When the reaction CH3C(CH2)CH2* → tmm* + H* on Al-terminated Ni2Al3(10-11) (tmm: trimethylenemethane) is calculated with harmonic transition-state theory on optB88-vdW//rev-vdW-DF2 (remark: the same calculation in rev-vdW-DF2 missed its lab check on barriers), the decadic logarithm of the forward rate coefficient in s⁻¹ at 200 °C is 4.8, the decadic logarithm of the forward rate coefficient in s⁻¹ at 300 °C is 6.3, the decadic logarithm of the forward rate coefficient in s⁻¹ at 400 °C is 7.3 and the log10(k_rev/s⁻¹) at 300 °C, per site at unit coverages is 0.8. When a vacancy of O next to interstitial H in rhombohedral LaAlO3 (R-3c) (charge +1) is calculated with DFT-r2SCAN (remark: the H fills the vacancy), the average Bader charge of 2 O atoms 3.8 Å from the defect center is -1.57 e. We ran optB88-vdW//rev-vdW-DF2 on the reaction Al(CH3CH(CH2)CH3)3Cl* + ZrCpCl2* → Al(CH3CH(CH2)CH3)2Cl* + Zr(CH3CH(CH2)CH3)CpCl2* on Al-terminated D023-ZrAl3(110) (remark: the same calculation in rev-vdW-DF2 missed its lab check) and found that its ΔE‡ from the separately adsorbed reactants is 1.45 eV. When reacted TaF5 (split into F4Ta (on Si) and F (on Si)) on NiSi(010) (clean surface, Pnma indexing, b = shortest axis) (θ = 0.89 nm⁻²) is calculated with r2SCAN on r2SCAN+rVV10 geometries (remark: the thin slab distorts; the surface is metastable, as it has a lower form; other products may be lower), the work function after adsorption is 4.97 eV. We ran DFT-PBEsol on bulk diffusion of germanium in bcc molybdenum (remark: the same calculation in r2SCAN missed its lab check) and found that its energy of Ge in the substitutional position above its ground-state configuration there is 0.00 eV and its ΔE(Ge_Mo–V_Mo) vs. the lowest-energy Ge configuration there is 2.64 eV. When Os hopping between interstitial positions in WC (tungsten carbide) (P-6m2, hexagonal) is calculated with DFT-r2SCAN (remark: not checked against measurements), the activation energy for migration within the (001) plane is 0.91 eV, the upper limit on the migration energy for diffusion in all three dimensions is 3.76 eV and the dissolution energy of Os at the rate-limiting saddle point (reference: bulk osmium) is 12.92 eV. When a vacancy–B defect pair (V(Si)–B(C)) in 4H-silicon carbide (on a hexagonal Si lattice site and a quasi-cubic C lattice site, total spin moment 2 μB in the -1 charge state and 1 μB in the -2 charge state) is calculated with HISS (remark: the same atoms are lower as another defect; from an extrapolated curve; such barriers missed their lab check, and real ones can be far lower), the classical e⁻ capture barrier (CCD curve crossing, q_initial = -1) is 0.14 eV. We ran CCSD(T)//ωB97X-D3(BJ) on the gas-phase ion-pair formation e⁻ + PdCpH → PdH⁺ + Cp⁻ + e⁻ (remark: not checked against measurements) and found that its Eth (thermochemical, 0 K) is 8.92 eV. We ran PBEsol (partly with r2SCAN force constants) + T-matrix and Boltzmann transport on a substitutional Mn atom (Mn(Ge)) in diamond-cubic germanium (1×10^20 uncharged defects per cm³, each with 3 unpaired electrons) (remark: the same calculation in r2SCAN missed its lab check; leaves out scattering by the defect's spin or reorientation; from a small supercell, whose images affect the defect strongly; the host's gap nearly or wholly closes in this functional) and found that its average rate of phonon scattering by defects at 0.5 THz is 0.43 ns⁻¹, its average rate of phonon scattering by defects at 1 THz is 15 ns⁻¹, its average rate of phonon scattering by defects at 1.5 THz is 140 ns⁻¹, its average rate of phonon scattering by defects at 2 THz is 91 ns⁻¹, its average rate of phonon scattering by defects at 3 THz is 72 ns⁻¹ and its average rate of phonon scattering by defects at 4 THz is 10 ns⁻¹. We ran DFT-HSE06 on a N–N defect pair (N(O)–N(O)) in monoclinic hafnium dioxide (3-fold Hf-coordinated O site (mean distance 2.08 Å) and 3-fold Hf-coordinated O site (mean distance 2.08 Å), total magnetic moment 0 μB for q = 0 and 1 μB for q = -1, metastable configuration for q = -1) (remark: it has rearranged away from the named sites; one charge is never the lowest (negative U)) and found that its generalised configuration coordinate offset ΔQ between the 0 and -1 charge states is 3.83 amu^½ Å and its maximum ionic displacement between the 0 and -1 charge states is 0.28 angstrom. When the gas-phase protolysis WCl6 + HBr → WBrCl5 + HCl is calculated with CCSD(T)//ωB97X-D3(BJ) (remark: the same calculation in ωB97M-V missed its lab check on activation energies; its basis overbinds saddles with such heavy atoms, so the barrier is probably too low), the Δ‡H at 298 K (singlet PES, referenced to separated reactants) is 108.8 kJ/mol. We ran DFT-r2SCAN on an O atom (bonded to 3 Ga; 1.60 Å from the defect) at an O vacancy holding two H (charge +2; as one H on metal and a hydroxyl; the missing O was bonded to 3 Ga; nearest metals Ga at 1.7 Å, Ga at 2.1 Å, Ga at 2.9 Å, Ga at 3.3 Å and Ga at 3.4 Å) in Ga2O3 in the amorphous phase (remark: not checked against measurements; a learned potential made the glass; without the cell's charged background, about 0.2 eV higher per unit of positive charge; with the core hole its sign may differ) and found that its O 1s BE shift (initial state only) vs. mean O BE of the defect-free film is -0.35 eV and its initial-state O 1s core-level binding energy shift relative to the same atom in the defect-free structure is 0.23 eV. We ran RPBE on rescaled r2SCAN geometries on a single F atom inserted into amorphous Ru72B28 (in one cell, at the highest saddle of the easiest endless path, with nearby atoms B 1.89, Ru 2.11, Ru 2.22, Ru 2.27, Ru 2.28 Å away, without zero-point energy) (remark: not checked against measurements; for H in metallic glasses such barriers are mostly above the measured ones; a learned potential made the glass) and found that its activation energy of permeability (per atom, from F2 gas) is 1.93 eV. We ran harmonic transition-state theory on RPBE//rev-vdW-DF2 on the reaction NiCp(NO)* → Ni(cyclo[CCHCHCHCH])(NO)* + H* on Al/Ni-terminated NiAl(110) precovered with 6.4 CH3 per nm² (cell cross-section 0.94 nm^2) (remark: the layer rearranges into a higher form than its reference, and a lower one may exist; may be too fast, as any rise to the separated fragments isn't counted; the reactant is unbound in this method, so this means little) and found that its decadic logarithm of the forward rate coefficient in s⁻¹ at 200 °C is -14.6, its decadic logarithm of the forward rate coefficient in s⁻¹ at 300 °C is -9.8 and its decadic logarithm of the forward rate coefficient in s⁻¹ at 400 °C is -6.4. We ran transition-state theory with Eckart tunneling on CCSD(T)//ωB97X-D3(BJ) on the protonolysis reaction Al(CH3)(NH2)2(g) + NH3(g) → Al(NH2)3(g) + CH4(g) (remark: the same calculation in ωB97M-V missed its lab check on rates) and found that its log10 of the bimolecular rate constant in cm³/(molecule·s) at 100 °C (high-pressure limit) is -20.6, its log10 of the bimolecular rate constant in cm³/(molecule·s) at 200 °C (high-pressure limit) is -19.2, its log10 of the bimolecular rate constant in cm³/(molecule·s) at 300 °C (high-pressure limit) is -18.1 and its log10 of the bimolecular rate constant in cm³/(molecule·s) at 400 °C (high-pressure limit) is -17.3. We ran rev-vdW-DF2 on the reaction Rh(C2H4)2(acac)* → Rh(C2H4)(acac)* + C2H4* on Rh(111) precovered with 7.6 CO per nm² (1.57 nm² cell, acac: acetylacetonate) (remark: this method missed its lab check on clean surfaces' barriers; the barrier may be far too high, as the path may not begin at the reactant's lowest pose; a lower path may have been missed; any barrier to entering the layer is left out; no saddle was found on the path) and found that its maximum energy along the proposed reaction path, relative to the gas-phase reactant is -1.02 eV.